{"formula": "amorphous GaZnO_x (Ga/Zn = 2/1)", "case": "Zn atom (neighbours O at 1.87, 1.91, 2.03 and 2.05 Å; nearest metal Zn at 2.72 Å; 6.49 Å from the defect) at an O vacancy holding one H (charge 0; as H on metal; the missing O was bonded to 2 Ga and 1 Zn; nearest metals Ga at 1.8 Å, Ga at 1.9 Å, Zn at 3.3 Å, Ga at 3.3 Å and Ga at 3.3 Å)", "xc": "LAK on r²SCAN geometries", "remark": "not checked against measurements; a learned potential made the glass; the structure isn't a minimum in HSE06; it may ionize in a larger cell; the isotropic part lacks core polarization; this form is never the stable one in HSE06", "isotropic part of the ⁶⁷Zn hyperfine interaction [MHz]": 14.4, "smallest-magnitude ⁶⁷Zn A-tensor principal component [MHz]": 13.5, "intermediate-magnitude principal value of the ⁶⁷Zn hyperfine tensor [MHz]": 14.0, "principal value of A(⁶⁷Zn) with the largest magnitude [MHz]": 15.6}
{"formula": "amorphous GaZnO_x (Ga/Zn = 1/1)", "case": "Zn atom (neighbours O at 1.87, 1.96 and 1.96 Å; nearest metal Zn at 2.91 Å; 2.21 Å from the defect) at an O vacancy holding one H (charge 0; as H on metal; the missing O was bonded to 2 Ga and 2 Zn; nearest metals Ga at 1.7 Å, Ga at 1.9 Å, Zn at 2.2 Å, Zn at 2.4 Å and Zn at 3.5 Å)", "xc": "LAK on r²SCAN geometries", "remark": "not checked against measurements; a learned potential made the glass; the isotropic part lacks core polarization; this form is never the stable one in HSE06", "isotropic part of the ⁶⁷Zn hyperfine interaction [MHz]": 49.1, "smallest-magnitude ⁶⁷Zn A-tensor principal component [MHz]": 39.9, "intermediate-magnitude principal value of the ⁶⁷Zn hyperfine tensor [MHz]": 46.1, "principal value of A(⁶⁷Zn) with the largest magnitude [MHz]": 61.4}
{"formula": "am-InGaZnO₄", "case": "Zn atom (neighbours O at 1.97, 2.01, 2.16 and 2.18 Å; nearest metal Ga at 2.68 Å; 1.9 Å from the defect) at an O vacancy holding one H (charge 0; as H on metal; the missing O was bonded to 1 In, 1 Ga and 1 Zn; nearest metals Ga at 1.9 Å, Zn at 1.9 Å, In at 2.5 Å, Ga at 2.6 Å and In at 2.9 Å)", "xc": "r2SCAN", "remark": "not checked against measurements; a learned potential made the glass; it may ionize in a larger cell; the isotropic part lacks core polarization; this form is never the stable one in HSE06", "isotropic part of the ⁶⁷Zn hyperfine interaction [MHz]": 123, "smallest-magnitude ⁶⁷Zn A-tensor principal component [MHz]": 114, "intermediate-magnitude principal value of the ⁶⁷Zn hyperfine tensor [MHz]": 116, "principal value of A(⁶⁷Zn) with the largest magnitude [MHz]": 139}
{"formula": "amorphous Ga-Zn oxide (Ga:Zn = 1:2)", "case": "Zn atom (neighbours O at 1.87 and 1.88 Å; nearest metal Zn at 2.59 Å; 2.51 Å from the defect) at an O vacancy holding one H (charge 0; as H on metal; the missing O was bonded to 1 Ga and 3 Zn; nearest metals Ga at 2.0 Å, Zn at 2.0 Å, Zn at 2.5 Å, Zn at 2.5 Å and Zn at 2.8 Å)", "xc": "HSE06 on r²SCAN geometries", "remark": "not checked against measurements; a learned potential made the glass; the isotropic part lacks core polarization; this form is never the stable one in HSE06", "isotropic part of the ⁶⁷Zn hyperfine interaction [MHz]": 318, "smallest-magnitude ⁶⁷Zn A-tensor principal component [MHz]": 304, "intermediate-magnitude principal value of the ⁶⁷Zn hyperfine tensor [MHz]": 310, "principal value of A(⁶⁷Zn) with the largest magnitude [MHz]": 339}
{"formula": "amorphous InZnO_x (In/Zn = 1/2)", "case": "Zn atom (neighbours O at 1.92, 1.93 and 1.95 Å; nearest metal In at 2.86 Å; 1.81 Å from the defect) at an O vacancy with one H 2.4 Å away (charge 0; as H on metal; the missing O was bonded to 2 In and 1 Zn; the metals nearest to the vacant site are In at 1.8 Å, Zn at 1.8 Å, In at 2.4 Å, In at 3.1 Å and Zn at 3.7 Å)", "xc": "LAK on r²SCAN geometries", "remark": "not checked against measurements; a learned potential made the glass; the isotropic part lacks core polarization; this form is never the stable one in HSE06", "isotropic part of the ⁶⁷Zn hyperfine interaction [MHz]": 96.0, "smallest-magnitude ⁶⁷Zn A-tensor principal component [MHz]": 84.0, "intermediate-magnitude principal value of the ⁶⁷Zn hyperfine tensor [MHz]": 88.0, "principal value of A(⁶⁷Zn) with the largest magnitude [MHz]": 116}
{"formula": "amorphous GaZnO_x (Ga/Zn = 1/5)", "case": "Zn atom (neighbours O at 1.89 and 1.97 Å; H at 1.58 Å; nearest metal Zn at 3.16 Å; 1.58 Å from the defect) at an O vacancy with one H 2.4 Å away (charge 0; as H on metal; the missing O was bonded to 1 Ga and 3 Zn; the metals nearest to the vacant site are Ga at 1.7 Å, Zn at 2.1 Å, Zn at 2.1 Å, Zn at 2.5 Å and Ga at 3.2 Å)", "xc": "LAK on r²SCAN geometries", "remark": "not checked against measurements; a learned potential made the glass; the isotropic part lacks core polarization; this form is never the stable one in HSE06", "isotropic part of the ⁶⁷Zn hyperfine interaction [MHz]": -17.8, "smallest-magnitude ⁶⁷Zn A-tensor principal component [MHz]": -11.1, "intermediate-magnitude principal value of the ⁶⁷Zn hyperfine tensor [MHz]": -20.5, "principal value of A(⁶⁷Zn) with the largest magnitude [MHz]": -21.9}
{"formula": "amorphous oxide with a metal composition of In:Ga:Zn = 3:2:1", "case": "Zn atom (neighbours O at 1.94, 1.96 and 2.04 Å; nearest metal Ga at 2.55 Å; 1.87 Å from the defect) at an O vacancy holding one H (charge 0; as H on metal; the missing O was bonded to 1 In, 1 Ga and 2 Zn; nearest metals Zn at 1.9 Å, Ga at 1.9 Å, Zn at 2.4 Å, In at 2.4 Å and Ga at 2.6 Å)", "xc": "r2SCAN", "remark": "not checked against measurements; a learned potential made the glass; the isotropic part lacks core polarization; this form is never the stable one in HSE06", "isotropic part of the ⁶⁷Zn hyperfine interaction [MHz]": 185, "smallest-magnitude ⁶⁷Zn A-tensor principal component [MHz]": 170, "intermediate-magnitude principal value of the ⁶⁷Zn hyperfine tensor [MHz]": 177, "principal value of A(⁶⁷Zn) with the largest magnitude [MHz]": 209}
{"formula": "amorphous In-Ga-Zn oxide (In:Ga:Zn = 1:3:6)", "case": "Zn atom (neighbours O at 1.89, 1.95, 1.97 and 2.00 Å; nearest metal Ga at 3.10 Å; 3.9 Å from the defect) at an O vacancy holding one H (charge 0; as H on metal; the missing O was bonded to 4 Zn; nearest metals Zn at 1.8 Å, Zn at 2.2 Å, Zn at 2.8 Å, Zn at 2.9 Å and In at 3.4 Å)", "xc": "r2SCAN", "remark": "not checked against measurements; a learned potential made the glass; it may ionize in a larger cell; the isotropic part lacks core polarization; this form is never the stable one in HSE06", "isotropic part of the ⁶⁷Zn hyperfine interaction [MHz]": 16.5, "smallest-magnitude ⁶⁷Zn A-tensor principal component [MHz]": 15.5, "intermediate-magnitude principal value of the ⁶⁷Zn hyperfine tensor [MHz]": 15.8, "principal value of A(⁶⁷Zn) with the largest magnitude [MHz]": 18.0}
{"formula": "amorphous oxide with a metal composition of In:Ga:Zn = 2:1:3", "case": "Zn atom (neighbours O at 1.92, 1.96 and 2.08 Å; nearest metal Zn at 2.64 Å; 1.59 Å from the defect) with the most spin in its sphere at an O vacancy with one H 3.5 Å away (charge 0; as H on metal; the missing O was bonded to 1 Ga and 3 Zn; the metals nearest to the vacant site are Zn at 1.6 Å, Zn at 2.0 Å, Zn at 2.0 Å, Zn at 2.2 Å and Zn at 3.2 Å)", "xc": "LAK on r²SCAN geometries", "remark": "not checked against measurements; a learned potential made the glass; the isotropic part lacks core polarization; this form is never the stable one in HSE06", "isotropic part of the ⁶⁷Zn hyperfine interaction [MHz]": 322, "smallest-magnitude ⁶⁷Zn A-tensor principal component [MHz]": 311, "intermediate-magnitude principal value of the ⁶⁷Zn hyperfine tensor [MHz]": 312, "principal value of A(⁶⁷Zn) with the largest magnitude [MHz]": 344}